Calculated properties

Within DFT (PBEsol), GeB (Iba2) is found to have an average volume per atom of 13 Å³/atom.
NaLiIn2O4 (I-4) was studied in DFT (PBEsol), where its average volume per atom equals 14 Å³/atom.